crystal & space group & system & functional & remark & result \\
\hline
amorphous SiO2 surface bearing 4.1 OH per square nanometre & - & etch step (*O)SiF3 + HF(g) + NH3(g) → *OH + NH3(g) + SiF4(g) (HF breaking the last Si-O back bond, with NH3 as the proton's relay; once the site has reacted with 1 HF), site with one Si atom initially bonded to three F (1.56, 1.57, 1.57 Å) and one O (1.59 Å), 1.45 nm² surface cell & HSE06-D3(BJ)//r²SCAN+rVV10 & not checked against measurements; one patch of a glass that a learned potential made; one site of one small amorphous model; the surface is metastable, as it has a lower form & energy of the separated products relative to the separated reactants 0.05 eV; best-site net reaction energy including product desorption, relative to the separated reactants -0.12 eV \\
amorphous HfO2 capped with amorphous La2O3 & - & O atom (bonded to 3 La at 2.29 to 2.57 Å; 2.2 Å from the defect's centre; 5.2 Å into the amorphous La2O3 from the interface) at an O vacancy (charge +2; 3.5 Å into the amorphous La2O3 from the interface) in a stack & r²SCAN ΔSCF on HSE06 geometries & atoms' shifts narrowly missed their lab check; one small model of the interface; includes a wider rearrangement of the stack & O 1s CLS vs. mean BE inside defect-free a-La2O3 -0.10 eV \\
adsorbate-free Ru(0001) & - & band of the N-C stretch of CH3 bonded to N (mixed with the N-C stretch of CH2 bonded to N and Ru; one mode per cell) at the reacting site after the step NMe2* → MeN=CH2* + H* (earlier: NMe2 is adsorbed alone), supercell cross-section 1.0 nm² & r²SCAN+rVV10 & the product may have lower forms & average interatomic distance in the bonds that stretch 1.461 Å; k∥ (Cartesian, interatomic, along the bond) 18.2 eV/Å²; weight of the assigned motion in the band 64 % \\
the reaction Ir(acac)* + O* → Ir(CH3C(O)CHC(CH2)O)* + OH* on Ir(100) & - & acac: acetylacetonate & rev-vdW-DF2 & - & C-H bond length in the transition state (breaking bond) 1.38 Å; H-O bond length in the transition state (forming bond) 1.20 Å; magnitude of the TS imaginary frequency with the slab atoms held fixed 1121 cm-1; q_ads(TS), net Bader charge -1.04 e; zero-point energy correction to the forward activation energy -0.12 eV \\
AlGa3P4 & P-43m, cubic & interstitial As, alloy with an ordered atomic arrangement & DD-RSH-CAM & - & nearest-neighbour As–Ga distance, charge state -1 2.31 Å \\
P vacancy near the interface between Al2O3 and In-terminated InP(001) & - & 2.0 Å from interface 1 into the InP, whose upper (001) face is cation-terminated and abuts Al2O3 & HSE06 & one site in one model; one charge is only metastable; includes a wider rearrangement of the stack; this method missed its lab check & +3/+1 trap level above the InP valence band edge -0.01 eV; +2/+1 trap level above the InP valence band edge -0.60 eV \\
oxygen vacancy in TiN(001)/m-HfO2(010)/TiN(001) stack (+7.5 O/nm²) & - & in m-HfO2, 4.5 Å from the outermost atomic plane of the electrode at interface 2, coordinated by 4 Hf, 9.4×10¹³ cm⁻² & LAK & one site in one model; includes a wider rearrangement of the stack; not checked against measurements & formation energy at the metal gate Fermi level, chemical potential from O2 molecules 5.28 eV; E_scav of this O onto an interior N site of the electrode, that N pushed towards or into the interface (negative = favourable) 4.70 eV; O scavenging energy, site to pre-existing electrode N vacancy (negative if favorable) 0.09 eV; interface segregation energy of O from this site, nearer interface (negative if favourable) 3.02 eV \\
H2O2-mediated cleavage of the Zr–N bond in aqueous solution (O–O bond preserved, oxidised zirconium nitride surface modelled as a Zr(OH)3-NHZr(OH)3 cluster) & - & 3 additional explicit waters, etchant concentration 1 mol/L, via initial coordination of the entering group to the metal & B3LYP-D4/C-PCM & this method missed its lab check; the metal has fewer neighbors than in many solids, so may react far more easily than its film; the metal may hold too few waters; ωB97M-V's barriers on metals are below measured ones; forms with a further bridge, which can be much lower, were left out & G(top) − G(bottom) at 25 °C for the two points that set the ωB97M-V barrier 43.4 kJ mol⁻¹ \\
amorphous phase of In-Ga-Zn-O with 4:1:1 cation stoichiometry & - & Zn atom (neighbours O at 1.86, 1.91, 2.01 and 2.17 Å; nearest metal In at 3.10 Å; 3.87 Å from the defect) at interstitial H (charge +1; as a hydroxyl; nearest metals Ga at 2.7 Å, Ga at 2.7 Å, In at 2.8 Å, In at 2.8 Å and In at 3.0 Å) & LAK on r²SCAN geometries & such values missed their lab check; a learned potential made the glass & C_Q(⁶⁷Zn) -26.8 MHz; electric field gradient asymmetry parameter 0.74 \\
La2Si2O7 with an amorphous structure & - & one triplet O2 molecule, at one cell's bottleneck, in a ring of 3 La, 2 Si and 5 O atoms, centred 1.63 Å from the nearest atom of the undisturbed glass, closest contact O to O 2.34 Å & PBE0-D3(BJ) on r²SCAN+rVV10 geometries & not checked against measurements; a learned potential made the glass; bonds of the glass change; the search can miss sites where the gas takes an electron or reacts; one of the path's saddles is unconfirmed, so the barrier may be too low; a lower path may be missing & permeation activation energy EP (maximum along the most favorable pathway through the glass, measured from the free gas) 2.36 eV; activation energy for diffusion, from the most stable site to the top of the easiest path through the glass 1.80 eV \\
protolytic elimination of CH4 from Al(CH3)F2 + HF to form AlF3 in the gas phase & - & - & transition-state theory with Eckart tunneling on CCSD(T)//ωB97X-D3(BJ) & the same calculation in ωB97M-V missed its lab check on rates; overstated, as the saddle lies below the reactants & log₁₀[k∞(100 °C)/(cm³ molec⁻¹ s⁻¹)] -11.3; log₁₀[k∞(200 °C)/(cm³ molec⁻¹ s⁻¹)] -11.6; log₁₀[k∞(300 °C)/(cm³ molec⁻¹ s⁻¹)] -11.8; log₁₀[k∞(400 °C)/(cm³ molec⁻¹ s⁻¹)] -12.0 \\
gas-phase reaction La(OAc)3 → La(OAc)2 + OAc & - & - & a collision-limit estimate on PBE0-D3(BJ) & not checked against measurements & log10(k∞,max/s⁻¹) at 200 °C -41.9; log10(k∞,max/s⁻¹) at 300 °C -31.2; log10(k∞,max/s⁻¹) at 400 °C -23.6 \\
elemental silicon & Fd-3m, cubic & interstitial W at the Frank partial of vacancy type, Burgers vector 1/3⟨111⟩, line along ⟨110⟩, fault plane (111), core structure: 5/7 ring, with every atom fourfold, one defect per 15.4 Å of line & r²SCAN & this method missed its lab check & Eb to the dislocation (Eb > 0 attractive), EF − E_VBM = 0.15 eV 1.53 eV; Eb to the dislocation (Eb > 0 attractive), EF − E_VBM = 0.54 eV 1.53 eV \\
bare Cu(100) & - & ordered monolayer of the alkyne C8H6 (R-C≡CH → RCC* + ½ H2, R = phenyl), 5.26 molecules per nm², 2 per cell & r²SCAN+rVV10 on rev-vdW-DF2 geometries & this kind of calculation missed its lab check; such changes were mostly too negative & coating-induced work function change -1.71 eV \\
bare Mo(110) substrate & - & ordered monolayer of the carboxylic acid C12H22O2 (R-COOH → RCOO* + ½ H2, R = undec-10-enyl), areal density 4.77 nm⁻², 1-molecule supercell & optB88-vdW on rev-vdW-DF2 geometries & not checked against measurements; noisy by about 0.05 eV & work function of the unfunctionalized surface 4.85 eV \\
moly disulfide & P63/mmc, hexagonal & 2H, (0001)[2-1-10] shear, all other stress components relaxed & r²SCAN+rVV10 & - & small-strain shear modulus 15.5 GPa \\